Computed values

We ran PBEsol on HSE06 geometries on substitutional Tc in Si (charge +1, spin 1, about Td symmetry, nucleus: Tc with 4 Si at 2.41 to 2.42 Å, part of the defect and with the most spin) (remark: transition-metal guests' couplings missed their lab check; not fully relaxed; another electronic state than HSE06's; not a gapped ground state in this method; the orbital term is left out, and may be large) and found that its isotropic ⁹⁹Tc hyperfine coupling a is -23.7 MHz and its axial ⁹⁹Tc hyperfine coupling b (A∥ = a + 2b) is 0.00 MHz.